Task: estimate the PBE result for RuCo$_3$ in C2/m.
Answer: average Ru-site bond length (12 nearest neighbors) 2.551 Å

Task: estimate the PBE result for TiTaRu$_2$ in P2/m.
Answer: average Ru-site bond length (12 nearest neighbors) 2.832 Å

Task: estimate the PBEsol result for Ru2CoNi in P2/m.
Answer: average Ru-site bond length (12 nearest neighbors) 2.569 Å